Calculated properties

LDA predicts that BaAs2H8 (C2/m, #12) (remark: doubtful: it includes the strain energy of another functional's geometry) has a ΔE_f of -0.03 eV per atom. r2SCAN predicts that Zr3AlN (Cmcm, #63) (+2% strain applied along the [010] axis) has a cell volume per atom of 17.7 Å3/atom.